Calculated properties

1. SrMg3Rh (space group P21/m): DFT-r2SCAN colour CIELAB (L*) 83, colour CIELAB (a*) 2, colour CIELAB (b*) 2, colour CIELAB (C*) 3
2. TaNbSi2Sb2 (space group P4mm): DFT-r2SCAN quadrupole coupling size (Nb) 46.1 MHz, highest NQR line (Nb) 7.68 MHz, field gradient Vzz (Si) -4.86 ×10²¹ V/m², field gradient's asymmetry (Si) 0.08
3. Hf3Pt4Bi4 (space group I-42m): r²SCAN shifted to the HSE06 gap+SOC refractive index at 589 nm (across c) 4.79, refractive index at 589 nm (along c) 5.16
4. Zn₃PtPd₁₂ (space group P4/mmm, No. 123): DFT-r2SCAN mean Bader basin volume (Pd) 15.3 Å³, mean Bader basin volume (Pt) 16.9 Å³, mean Bader basin volume (Zn) 11.1 Å³
5. SnY₄Se₂ (space group Cmcm, No. 63): r²SCAN+rVV10 mean Bader basin volume (Y) 19.4 Å³, mean Bader basin volume (Sn) 45.5 Å³, mean Bader basin volume (Se) 31.8 Å³
6. LiPbWF8 (space group I-4): r²SCAN+U electron mass (in the ab plane) 2.2 m_e
7. IrRu₃La₂Ge₄ (space group P4̄m2, No. 115): DFT-r2SCAN states at the Fermi level per eV per atom of its element (La 5d) 0.56, states at the Fermi level per eV per atom of its element (La 4f) 0.068, states at the Fermi level per eV per atom of its element (Ru 4d) 0.46, states at the Fermi level per eV per atom of its element (Ir 5d) 0.25, states at the Fermi level per eV per atom of its element (Ge 4s) 0.027, states at the Fermi level per eV per atom of its element (Ge 4p) 0.19
8. Ag₃Na₂RbAs₂ (space group R3̄m, No. 166): DFT-r2SCAN r2SCAN gap without the coupling 0.79 eV
9. Ir₂MoTi₃ (space group Cmmm, No. 65): DFT-r2SCAN states at the Fermi level 0.37 per eV per atom
10. AlPd₃ (space group I4/mcm, No. 140): DFT-r2SCAN interband ε2 (0.5 eV) 51, interband ε2 (0.75 eV) 42, interband ε2 (1 eV) 27, interband ε2 (1.25 eV) 25, interband ε2 (1.5 eV) 30, interband ε2 (2 eV) 22
11. MnNb4S8 (space group P63/mmc): DFT-r2SCAN absorption of a small sphere in water (400 to 700 nm) 6.9 μm²/μm³, absorption of a small sphere in water (700 to 1350 nm) 2.9 μm²/μm³
12. InPd₄Ba₄ (space group P4₂/n, No. 86): DFT-r2SCAN mean Bader basin volume (Ba) 30.6 Å³, mean Bader basin volume (Pd) 32.9 Å³, mean Bader basin volume (In) 26.2 Å³